{"compound": "CaPt2Ga2", "space_group": "#139", "system": "(100)-oriented surface, 4.1 Å film", "method": "HSE", "work function [eV]": 3.6}
{"compound": "Ti3MoRh2", "space_group": "#164", "system": "(10-10)-oriented surface, 11.3 Å film", "method": "r²SCAN", "mean distance to the nearest neighbour [Å]": 2.537, "distance between the film's outermost nuclei [Å]": 10.01, "shortest distance between two atoms [Å]": 2.306}
{"compound": "RuRhAlSi", "space_group": "#216", "method": "PET-MAD-S 1.6 (machine-learned potential)", "longitudinal speed of sound in a polycrystal [km/s]": 6.512, "transverse speed of sound in a polycrystal [km/s]": 3.640, "elastic Debye temperature [K]": 517.2}
{"compound": "Hg5O4Cl2", "space_group": "#72", "system": "neutral mercury monovacancy (VHg) (site 3 of 3), 44-atom cell, from the pure elements", "method": "HSE", "remark": "doubtful: it includes the strain energy of another functional's geometry", "defect formation energy [eV]": 4.1}